Calculated properties

amorphous SiO₂ surface with an OH density of 4.1 nm⁻², reaction OH* + Hhfac → hfac* + H2O (Hhfac = hexafluoroacetylacetone (enol)), 1.45 nm² cell, gas at 10 Pa / transition-state theory on rev-vdW-DF2//r2SCAN+rVV10 (remark: this method missed its lab check on sticking probabilities; one patch of a glass that a learned potential made; the slab has a lower form) / log10(r_net / s⁻¹) per site at 150 °C, competing reactions neglected -8.2 / log10(r_net / s⁻¹) per site at 250 °C, competing reactions neglected -7.3 / log10(r_net / s⁻¹) per site at 350 °C, competing reactions neglected -6.7 / log10(r_net / s⁻¹) per site at 450 °C, competing reactions neglected -6.2